Calculated properties

A Ga atom (bonded to 4 O; 3.97 Å from the defect) at an O vacancy (charge 0; the missing O was bonded to 1 Ga and 3 Zn; nearest metals Ga at 1.6 Å, Zn at 1.6 Å, Zn at 2.1 Å, Zn at 2.4 Å and Ga at 3.4 Å) in amorphous indium gallium zinc oxide with an atomic ratio of In:Ga:Zn = 1:3:6 was studied in LAK on r2SCAN geometries (remark: such values missed their lab check; a learned potential made the glass), where its quadrupole coupling C_Q of ⁷¹Ga equals 25.5 MHz.

the aqueous cleavage of the Si-O bond of Si-OH at a corner of the cage Si4O6, whose other corners bear H (a cluster model of SiO2) by water (helped by H3PO4) (3 further explicit waters, etchant at 1 mol/L, associative path) was studied in LC-ωPBE-D3(BJ)/SMD//B3LYP-D4 (remark: this method missed its lab check), where its Gibbs energy of the reactant complex relative to the separated reactants (25 °C) equals 10.7 kJ/mol, its Gibbs energy of the first transition state relative to the separated reactants (Si-O forms, 25 °C) equals 49.0 kJ/mol, its Gibbs energy of the first intermediate relative to the separated reactants (adduct, 25 °C) equals 31.5 kJ/mol, its Gibbs energy of the third intermediate relative to the separated reactants (adduct, 25 °C) equals 33.0 kJ/mol, its Gibbs energy of the fourth transition state relative to the separated reactants (Si-O breaks, 25 °C) equals 50.0 kJ/mol and its Gibbs energy of the product complex relative to the separated reactants (25 °C) equals 14.0 kJ/mol.

Within optB88-vdW//rev-vdW-DF2, the reaction SiH3Cl* → SiH3* + Cl* on Ni-terminated δ-Ni2Si(100) (axes b < a < c) precovered with 2.9 CH2CHCH2 per nm² (1.05 nm² cell) (remark: not checked against measurements; the layer rearranges into a higher form than its reference, and a lower one may exist) is found to have a reaction energy (each species adsorbed separately) of -0.24 eV.

OH adsorbed on hydroxylated monoclinic ZrO2(-111), with 2.3 terminal OH, 2.3 bridging OH and 2.3 H2O per nm² (coverage 0.75 per nm², intact) was studied in RPBE-D3//r2SCAN+rVV10 (remark: not checked against measurements), where its adsorption energy (negative if bound) equals -1.17 eV.

The band of the bend of OH bonded to Si (the 2nd highest in wavenumber of 3 such; one mode per cell) at the reacting site before the step Mg-O-H* + HfCl4 → Mg-O-HfCl3* + HCl (earlier: MgCp2 binds at O-H and loses Cp as CpH, then H2O replaces the grafted group's Cp with OH, releasing CpH) on α-cristobalite SiO2(101) with 4.9 single silanols per nm² (1.6 nm² cell) was studied in r2SCAN+rVV10 (remark: such values missed their lab check in r2SCAN+rVV10; other bonds also changed, which the equation doesn't show), where its harmonic wavenumber equals 993 cm-1 and its harmonic wavenumber with D in place of H equals 776 cm-1.

aluminum substituting for gallium together with added fluorine near the amorphous HfO2/amorphous InGaZnO4 interface (1.0 Å into the amorphous InGaZnO4 from interface 1) was studied in HISS (remark: one site in one model; the passivant doesn't stay bonded at the defect; includes a wider rearrangement of the stack; not checked against measurements), where its passivation reaction energy (negative if exothermic) exchanging atoms with F2 molecules (Fermi level at mid-gap of amorphous InGaZnO4) equals -2.64 eV and its passivation reaction energy (negative if exothermic) from HF, releasing 1/2 H2 (Fermi level at mid-gap of amorphous InGaZnO4) equals 0.41 eV.

Within G0W0@ωB97X-D3(BJ)//ωB97X-D3(BJ), gaseous Hf(OMe)4(OMe2) (name: (dimethyl ether)tetramethoxohafnium) (remark: not checked against measurements) is found to have a binding energy of occupied level 1 (counted from the highest, with levels of like energy grouped) of 9.6 eV, a binding energy of occupied level 2 (counted from the highest, with levels of like energy grouped) of 10.3 eV, a binding energy of occupied level 3 (counted from the highest, with levels of like energy grouped) of 10.6 eV, a binding energy of occupied level 4 (counted from the highest, with levels of like energy grouped) of 11.3 eV, a binding energy of occupied level 5 (counted from the highest, with levels of like energy grouped) of 13.1 eV and a binding energy of occupied level 6 (counted from the highest, with levels of like energy grouped) of 13.9 eV.

Within r2SCAN molecular dynamics, the recoil ejection of CuS from the surface of initially bare Cu(111), then modified (added S: 1.5 per nm²) (kick along the outward normal to the group CuS as a whole with ligands that it shared with its neighbours, which has 9 Cu-Cu and 2 S-Cu bonds to the surface and whose Cu lies 1.60 Å below the highest atom, 0.66 nm² cell at 0 K, one trajectory after a recoil of 9.019 eV) is found to have a magnetic moment within the CuS's atomic spheres (at 118.97 fs) of 0.37 μB, a magnetic moment within the CuS's atomic spheres (at 146.37 fs) of 0.40 μB and a magnetic moment within the CuS's atomic spheres (at 176.28 fs) of 0.50 μB.

Al on Sn's site in free-standing monolayer SnSe (puckered) was studied in r2SCAN+rVV10 (remark: a further charge may be stable), where its most stable charge with Fermi level in mid gap equals 1 e.

Interstitial Ar in Ni2Al3 (P-3m1) (most stable site, Ar next to 4 Al and 1 Ni, host Al/Ni displaced off the lattice sites) was studied in r²SCAN, where its vibrational energy ħω of Ar in the fixed host (lowest of three modes) equals 21 meV, its vibrational energy ħω of Ar in the fixed host (middle of three modes) equals 26 meV and its vibrational energy ħω of Ar in the fixed host (highest of three modes) equals 36 meV.

Within LAK on r2SCAN geometries, an O atom (bonded to 3 Ga; 3.75 Å from the defect) at interstitial H (charge +1; as a hydroxyl; nearest metals Ga at 2.5 Å, In at 2.6 Å, Ga at 2.6 Å, In at 2.6 Å and Ga at 2.7 Å) in In-Ga-O in the amorphous phase (In:Ga at. ratio 1:5) (remark: such values missed their lab check; a learned potential made the glass) is found to have a quadrupole coupling C_Q of ¹⁷O of 4.06 MHz.

Within HSE06 on r2SCAN geometries, an O atom (bonded to 2 Ga and 1 Zn; 2.80 Å from the defect) at an O vacancy holding one H (charge +1; as H on metal; the missing O was bonded to 3 Ga; nearest metals Ga at 1.7 Å, Ga at 2.3 Å, Ga at 2.5 Å, Ga at 2.9 Å and Ga at 3.3 Å) in Ga-Zn-O in the amorphous phase (Ga:Zn at. ratio 5:1) (remark: such values missed their lab check; a learned potential made the glass) is found to have a quadrupole coupling C_Q of ¹⁷O of 5.17 MHz.

Within HISS, a silicon-on-carbon antisite adjacent to hydrogen in an interstitial position in 4H-SiC (on the quasi-cubic site of C, net spin 1 μB at charge 0 and 0 μB at charge -1, in a metastable form at charge 0) (remark: one charge is never the lowest (negative U); such values missed their lab check) is found to have a vertical emission energy if radiative (electron capture at charge 0) of 1.53 eV, a vertical photoionization energy (electron release from charge -1) of 2.31 eV, a vertical emission energy if radiative (hole capture at charge -1) of 1.37 eV and a vertical photoionization energy (hole release from charge 0) of 2.15 eV.

An O atom (bonded to 1 In and 2 Ga at 1.88 to 2.17 Å) in amorphous indium gallium zinc oxide with an atomic ratio of In:Ga:Zn = 2:1:3 (defect-free, quenched sample 6) was studied in r²SCAN (remark: such values missed their lab check; a learned potential made the glass), where its quadrupole coupling C_Q of ¹⁷O equals 4.81 MHz and its field-gradient asymmetry η equals 0.25.

Within RPBE//rev-vdW-DF2, the elementary step CH3N(C)CH(O)CHN(C)CH3* + * → CH3N(C)CHCHO* + CH3NC* on Co(0001) (remark: not checked against measurements) is found to have a reaction energy (each species adsorbed separately) of -0.90 eV.

The etch step *GaF + HF(g) → *GaF-F + H (on 1 Sb), where F is shared with Ga (HF splitting its H-F bond; once the site has reacted with 1 HF) on bare GaSb(110) (1.58 nm² cell) was studied in RPBE//r2SCAN+rVV10 (remark: not checked against measurements), where its adsorption energy before reaction (negative if bound) equals -0.35 eV and its reaction energy (from the separated reactants to the product) equals 0.07 eV.

Within PBE0-D3(BJ)/SMD//B3LYP-D4, the aqueous cleavage of the Si-O bond of Si(OH)-O at a corner of the cube Si8O12, whose other corners bear H (a cluster model of SiO2) by F⁻ (3 further explicit waters, etchant at 1 mol/L, associative path) (remark: this method missed its lab check) is found to have a Gibbs energy barrier at 25 °C (largest rise from the reactants or any minimum reached first) of 67.7 kJ/mol and a log10 of the Eyring rate per bond in s⁻¹ (25 °C, 1 mol/L of etchant) of 0.9.

amorphous Ni60Nb40 with one added Au atom (relaxed from the largest voids, mean over sites) was studied in PBEsol on r2SCAN geometries (remark: the same calculation in r2SCAN missed its lab check; a learned potential made the glass; single hops understate the barrier to diffusion), where its barrier of the easiest single hop equals 1.18 eV.

polar o-ZrO2 co-doped on the cation sublattice with Mg (6.25%) and Ta (12.5%) (stress-free, one quasi-random Zr26Ta4Mg2O64 cell) was studied in GGA-PBEsol (remark: not checked against measurements), where its lattice constant a equals 5.241 Å, its lattice constant b equals 5.020 Å and its lattice constant c equals 5.050 Å.

Within HSE06 on r2SCAN geometries, an O atom (bonded to 4 In; 2.36 Å from the defect) at an O vacancy with one H 2.3 Å away (charge -1; as H on metal; the missing O was bonded to 1 In and 2 Zn; the metals nearest to the vacant site are Zn at 1.5 Å, Zn at 1.6 Å, In at 1.8 Å, In at 3.0 Å and In at 3.7 Å) in In-Zn-O in the amorphous phase (In:Zn at. ratio 5:1) (remark: such values missed their lab check; a learned potential made the glass; it may ionize in a larger cell; metals trap two of the electrons, and in HSE06 such forms are almost never as stable as charge +1) is found to have a quadrupole coupling C_Q of ¹⁷O of -2.17 MHz.

The band of the O-H stretch of hydrogen-bonded OH bonded to Ga (one mode per cell) at the reacting site after the step O-H* + Si(OEt)4 → O-Si(OEt)3* + EtOH on amorphous InGaZnO4 with 6.9 OH per nm² (1.2 nm² cell) was studied in rev-vdW-DF2 (remark: one small patch, and a learned potential made the glass; the product may have lower forms), where its mean length of the stretching bonds equals 0.982 Å.

Within HSE06 on r2SCAN geometries, amorphous HfO2 with one added K atom (charge +1, Fermi level at mid-gap, mean over cells' lowest sites) (remark: not checked against measurements; a learned potential made the glass; the glass settled further in some cells) is found to have a solution energy (against a free K atom) of -2.28 eV.

Mn on Ga's site next to a vacancy of N in wurtzite GaN (P63mc) (charge -1, spin 2, about C1 symmetry, nucleus: Ga with 3 N at 1.95 to 1.98 Å, 2.83 Å from the atom with the most spin) was studied in PBEsol on HSE06 geometries (remark: may be spin-contaminated; the isotropic part lacks core polarization), where its isotropic ⁶⁹Ga hyperfine coupling a equals -26.0 MHz and its axial ⁶⁹Ga hyperfine coupling b (A∥ = a + 2b) equals -2.03 MHz.

Within RPBE ΔSCF on r2SCAN+rVV10 geometries, a Ni atom (bonded to 4 C, and to 2 Al and 2 Ru of the surface) of intact adsorbed NiCp2 on bare RuAl(110) (coverage 1.00 per nm²) (remark: not checked against measurements; partly dissociated, with a bond stretched by over 18%; less sure for a transition metal in a compound) is found to have a core-level Ni 2p3/2 binding-energy shift (relative to Ni bonded to 4 C in gaseous Ni(CO)4, after adding the adsorbate-free surface's work function) of -4.57 eV.